Computed values

When the reaction SiH2* → Si* + H2(g) (elimination from an adsorbed fragment; the group's H leaves with one of its own H atoms) bridging neighbouring atoms of two dimers in one row (Si and Si) on H/Si(001)-(2×1), H-covered everywhere but the reaction site (2.36 nm² cell) is calculated with RPBE//r2SCAN+rVV10 (remark: not checked against measurements), the reaction energy including product desorption is 1.07 eV, the ΔEr to the adsorbed product state, prior to desorption is 1.07 eV and the desorption energy of the gas-phase product is 0.00 eV.
We ran rev-vdW-DF2 on the reaction SiCl2I2* → SiCl2I* + I* on Ni-terminated δ-Ni2Si(100) (axes b < a < c) (remark: not checked against measurements; a bond is so stretched that an adsorbate may be little more than its pieces) and found that its reaction energy relative to isolated adsorbed species, without coadsorbate interactions is -1.97 eV.
We ran rev-vdW-DF2 on r2SCAN+rVV10 geometries on the reaction Si-N + H2O → Si-OH + H-N of one molecule with one Si-N bond in silicon-rich amorphous SiN:H containing 13 at.% hydrogen (modeled as Si₅₂N₅₆H₁₆) (at one 1.71 Å bond picked as typical, with the attacked Si bonded to 4 N, and the leaving N to 3 Si at angles of 105° and 117° to the bond) (remark: the same calculation in r2SCAN+rVV10 missed its lab check on reaction energies; the glass is a bond-switching model; other bonds change too; the attacked bond doesn't fully break) and found that its ΔE_rxn (vs. free molecule + empty glass, negative = favourable) is 0.29 eV.
When the reaction Ru(chd)(CO)* → Ru(CO)* + chd* on Ru(10-15) (chd: 1,3-cyclohexadiene) is calculated with r2SCAN+rVV10//rev-vdW-DF2 (remark: this method puts whole depositions too far uphill), the reaction energy relative to isolated adsorbed species, without coadsorbate interactions is -0.26 eV.
When *CNH₂ → *CNH + *H over Cu(111) is calculated with RPBE//rev-vdW-DF2 (remark: not checked against measurements), the reaction energy relative to isolated adsorbed species, without coadsorbate interactions is 0.10 eV.
We ran RPBE//rev-vdW-DF2 on *PF₂O → *PFO + *F over Mo(110) (remark: not checked against measurements) and found that its reaction energy relative to isolated adsorbed species, without coadsorbate interactions is -0.50 eV.
When the reaction O-H* + Ru(tmm)(CO)3 → O-Ru(CO)3(tmm·H)* (Ru(tmm)(CO)3 = tricarbonyl(trimethylenemethane)ruthenium) at a full inhibitor layer of pivalic acid (bound by tBuCOOH + OH* → C5H9O2* + H2O; 2.8 per nm²), less one molecule per cell, on a-SiO₂ with a surface OH coverage of 4.1 per nm² (1.45 nm² cell) is calculated with ωB97M-V//r2SCAN+rVV10 (remark: not checked against measurements; one patch of a glass that a learned potential made; the slab has a lower form), the energy change of reaction from isolated reactants to adsorbed products is -0.68 eV.
When the reaction Al(acac)(CH3)* → Al(acac)* + CH3* on Al/Sc-terminated Al3Sc(111) (acac: acetylacetonate) is calculated with rev-vdW-DF2 (remark: this method puts whole depositions too far uphill), the reaction energy relative to isolated adsorbed species, without coadsorbate interactions is 0.50 eV.